- wurtzite AlN, substitutional Mn impurity at the Al site, energetically preferred configuration in each charge state: r²SCAN (remark: not checked against measurements) lowest principal value of the elastic dipole tensor for q = -1, EF = E_VBM (positive = expansive) 1.8 eV, middle of the three eigenvalues of the elastic dipole P, charge state q = -1, Fermi level pinned at the VBM, P > 0 for expansion 11.2 eV, largest elastic dipole eigenvalue at charge -1, Fermi energy at the valence-band maximum (positive if the lattice expands) 11.2 eV
- exchange reaction TiBr4(g) + SiCl4(g) → TiBr3Cl(g) + SiBrCl3(g): transition-state theory with Eckart tunneling on r2SCAN-D4//ωB97X-D3(BJ) (remark: not checked against measurements) log10(k∞/cm³ molecule⁻¹ s⁻¹) at 100 °C -32.7, log10(k∞/cm³ molecule⁻¹ s⁻¹) at 200 °C -28.8, log10(k∞/cm³ molecule⁻¹ s⁻¹) at 300 °C -26.3, log10(k∞/cm³ molecule⁻¹ s⁻¹) at 400 °C -24.5
- hydroxylated bixbyite-type In2O3(111) (3.4 bridging OH nm⁻²), band of the antisymmetric Hf-Cl stretch of Cl bonded to Hf (mixed with the skeletal bend at In bonded to six O; antisymmetric In-O stretch of OH bonded to three In; the lower in wavenumber of 2 such; one mode per cell) at the reacting site after the step O-H* + HfCl4 → O-HfCl3* + HCl, cell area 1.8 nm²: rev-vdW-DF2 (remark: such values missed their lab check in r2SCAN+rVV10; noisy force constants; the product may have lower forms; less sure, as it couples to atoms that were held) vibrational frequency in the harmonic approximation 292 1/cm
- prereaction complex for gas-phase formation of Ga(HCOO)F2 and HF from GaF3 and HCOOH by protonolysis, spin singlet: PW6B95-D3(BJ)//ωB97X-D3(BJ) (remark: not checked against measurements) H(298 K) − ΣH(free reactants, 298 K) -139.1 kJ mol⁻¹
- gas-phase reaction [BH2(vinyl)]2 → 2 BH2(vinyl): a collision-limit estimate on ωB97M(2)//PBE0-D3(BJ) (remark: not checked against measurements) log10 of the upper-bound first-order rate constant (s⁻¹) in the high-pressure limit at 200 °C 6.1, log10 of the upper-bound first-order rate constant (s⁻¹) in the high-pressure limit at 300 °C 8.5, log10 of the upper-bound first-order rate constant (s⁻¹) in the high-pressure limit at 400 °C 10.1
- a-TiO2 with an OH site density of 4.1 sites/nm², reaction MoCl5 → MoCl4* + Cl* at a full inhibitor layer of acetylacetone (enol) (bound by Hacac + OH* → C5H7O2* + H2O; 2.0 per nm²), 1.46 nm² supercell: rev-vdW-DF2//r2SCAN+rVV10 (remark: not checked against measurements; from a constrained structure, not a true saddle; one patch of a glass that a learned potential made; the top may be a constrained point on the way into the layer) apparent barrier (transition state vs. separated reactants) -0.62 eV, shift of the transition-state energy by the inhibitor, inhibited less uninhibited surface, each at its best site 0.49 eV
- amorphous InGaZnO4 (cooled at 270 K/ps), In atom (bonded to 6 O at 2.08 to 2.62 Å), defect-free, quenched sample 2: r²SCAN (remark: such values missed their lab check, which had only other elements; a learned potential made the glass) ¹¹⁵In quadrupolar coupling constant C_Q -270 MHz, EFG tensor asymmetry 0.33
- the aqueous cleavage of the Ge-Ge bond of GeH2(GeH3)-GeH3 (a cluster model of germanium) by F⁻, 3 further explicit waters, etchant at 1 mol/L, direct path with no adduct: ωB97M-V/SMD//B3LYP-D4 (remark: this method missed its lab check) electronic energy of the reactant complex relative to the isolated reactants -24.5 kJ mol⁻¹, electronic energy of the reaction intermediate (bond broken, new group bound to the centre) relative to the isolated reactants 76.8 kJ mol⁻¹, electronic energy of the second transition state relative to the separated reactants (Ge-O forms and H transfer) 114.8 kJ/mol, E_elec(PC) rel. to isolated reactants 15.2 kJ mol⁻¹